| Crystal | Symmetry | Case | Method | Result |
|---|---|---|---|---|
| GeSiO4 | P-421m | (001) surface, 5.6 Å film | DFT (LDA) | valence band maximum below the vacuum level 8.2 eV |
| In2Al4PAs5 | P3m1 | Zn substituting for Al (next to 2 Al, 3 As and 3 P), 1 in 12 | PBE+D3 | DOS within ~0.4 eV of EF 0.347 states/eV per atom |